First-principles data

Crystal  Space group  Functional  Formation enthalpy [eV per atom]  lab value
LaSiO3F  #190  r2SCAN meta-GGA  -3.64  -
CoCN2  P63/mmc  r2SCAN meta-GGA  0.10  -
lithium tetrafluoroantimonate  #198  r2SCAN meta-GGA  -2.72  -
ZnS  P3m1  r2SCAN meta-GGA  -0.98  ZnS (phase not stated): formation enthalpy = -48.5 kcal/mol (298 K)
CsNa2Be6(BO3)5  #5  r2SCAN meta-GGA  -2.71  -
Mg3MoO6  #146  r2SCAN meta-GGA  -2.64  -
CaSb2F12  #2  r²SCAN+rVV10  -2.88  -
CuBSeS  #24  r2SCAN meta-GGA  -0.31  -
Na3AuS2  R-3c  r2SCAN meta-GGA  -1.06  -
ordered Mg0.5Zn0.5S  #33  r2SCAN meta-GGA  -1.31  -
Al2Ge2O7  #14  r2SCAN meta-GGA  -2.43  -
beryllium diphosphide  #92  r2SCAN meta-GGA  -0.38  -